Computed values

CO(ads) on CoSi2(110) with Co/Si termination by rev-vdW-DF2 -> zero-point energy change on adsorption 0.08 eV, net Bader charge on the adsorbate -0.22 e, work function change on adsorption (one adsorbate per 1.21 nm²) 0.16 eV, highest harmonic wavenumber of the adsorbate 1991 cm-1